Task: estimate the transition-state theory with Eckart tunneling on ωB97M-V//ωB97X-D3(BJ) result for the gas-phase oxidative addition Pt(CH3)2(CO) + HBr → PtH(CH3)2Br(CO) (remark: this method missed its lab check on rates; part of the path wasn't followed, so the barrier may be higher; overstated, as the saddle lies below the reactants; may be far slower at low pressure).
Answer: log10 of the rate constant in cm³ molecule⁻¹ s⁻¹ (100 °C, high-pressure limit) -10.0, log10 of the rate constant in cm³ molecule⁻¹ s⁻¹ (200 °C, high-pressure limit) -10.5, log10 of the rate constant in cm³ molecule⁻¹ s⁻¹ (300 °C, high-pressure limit) -10.9 and log10 of the rate constant in cm³ molecule⁻¹ s⁻¹ (400 °C, high-pressure limit) -11.2

Q: What does optB88-vdW//rev-vdW-DF2 give for the reaction Ir(hfac)(CO)2(g) + 15/2 H2O2(g) → Ir(s) + 7 CO2(g) + 5 H2O(g) + 6 HF(g) (hfac: hexafluoroacetylacetonate) (remark: this method missed its lab check, putting depositions too far uphill)?
A: The electronic reaction energy is -25.97 eV, the reaction free energy with each gas at 1 bar (200 °C) is -32.55 eV, the reaction free energy with each gas at 1 bar (300 °C) is -33.84 eV and the reaction free energy with each gas at 1 bar (400 °C) is -35.11 eV.

Task: estimate the HSE06-D3(BJ)//r2SCAN+rVV10 result for the etch step (*O)3SiF + HF(g) + NH3(g) → (*O)2SiF2 + *OH + NH3(g) (HF breaking the Si-O back bond, with NH3 as the proton's relay) on amorphous SiO2 with 4.1 OH per nm² (at a site where one Si atom starts bonded to F at 1.59, O at 1.60, O at 1.63, O at 1.63 Å, 1.45 nm² cell) (remark: not checked against measurements; a proton is already shared or passed in the adsorbed state; one patch of a glass that a learned potential made; one site of one small amorphous model; the reference surface relaxed to a lower form; the surface is metastable, as it has a lower form).
Answer: co-adsorption energy of both molecules before reaction (negative if bound) -1.63 eV

Q: What does DFT-r2SCAN give for an O atom (of a hydroxyl; neighbours Zn at 2.02 Å (which has 4 O), In at 2.31 Å (6 O), In at 2.33 Å (6 O); H at 0.968 Å; 0.97 Å from the defect) at an O vacancy holding two H (charge +2; as one H on metal and a hydroxyl; the missing O was bonded to 2 Ga and 1 Zn; nearest metals Ga at 1.8 Å, Zn at 1.9 Å, Ga at 2.8 Å, Ga at 3.2 Å and In at 3.5 Å) in amorphous In-Ga-Zn-O (In:Ga:Zn = 10:1:1) (remark: not checked against measurements; a learned potential made the glass; without the cell's charged background, about 0.2 eV higher per unit of positive charge; with the core hole its sign may differ)?
A: The initial-state O 1s binding-energy shift (relative to its element's mean in the defect-free film) is 1.01 eV and the initial-state O 1s binding-energy shift (relative to the same atom without the defect) is 1.77 eV.